Simulation summary

Meep, on r2SCAN gives Ti₂GeN [P6₃/mmc, no. 194] an ER of the wire-grid polarizer (WGP) at 248 nm of 33.2 dB and a wire-grid polarizer transmittance at 248 nm of 45 %.